PET-MAD-S 1.6 (machine-learned potential) predicts that hexagonal tungsten trioxide [P6/mmm] has a total energy with respect to the Pbcm structure of 37.45 meV per atom.
LDA predicts that monoclinic NaSH (sodium hydrosulfide) [P21/m] (remark: doubtful: it relaxed to a cell whose proportions differ from the given one's by over 8%) has a total energy with respect to the Pbcm structure of 2.89 meV per atom.
r²SCAN+rVV10 predicts that α-PbO [P4/nmm] (remark: doubtful: it includes the strain energy of another functional's geometry) has a total energy with respect to the Pbcm structure of -4.41 meV per atom.